DFT results

interstitial carbon close to the interface of SiO2 with the (1-100) face of 4H-SiC, 1.1 Å into the amorphous SiO2 from interface 1, bonded to 1 C + 1 O at charge +2, bonded to 1 O at charge -2, Fermi level at the VBM of 4H-SiC, against graphite by r²SCAN (remark: one site in one model; includes a wider rearrangement of the stack; its rebonding leaves an atom further out short of a bond; not checked against measurements) -> formation energy (q = +1) -0.27 eV, formation energy (q = 0) 0.88 eV, formation energy (q = -1) 3.21 eV, formation energy (q = -2) 6.20 eV
CH3CH(CH3)C(CH3)CH3* on Al/Ru-terminated RuAl(110) by r²SCAN+rVV10//rev-vdW-DF2 (remark: the same calculation in rev-vdW-DF2 missed its lab check; some starts fell apart, so it may be short-lived; the slab's lower magnetic state isn't used) -> E_f (vs. CH4(g), H2(g)) 3.55 eV